Calculated properties

Within r²SCAN + transition-state theory, interstitial hydrogen in amorphous InGaZnO<sub>4</sub> quenched at 270 K/ps (remark: a learned potential made the glass; the activation energy is too high, to judge by measurements) is found to have a σ<sub>Ea</sub> of the defect diffusion coefficient over samples, charge +1, 100 to 400 °C of 0.20 eV.
an O vacancy in amorphous In2O3 was studied in DD-PBE0 + transition-state theory with r²SCAN prefactors (remark: a learned potential made the glass; not checked against measurements), where its σ<sub>Ea</sub> of the defect diffusion coefficient over samples, charge +2, 100 to 400 °C equals 0.26 eV.